Computed values

* freestanding MoSe2 monolayer with adsorbed O2, 0.66 intact molecules per nm²: r²SCAN+rVV10 (remark: at best metastable, as a reacted form is lower in r2SCAN+rVV10) shortest nonbonded distance from adsorbate O to surface Se 3.59 Å, largest change in O-O bond length on adsorption 0.001 Å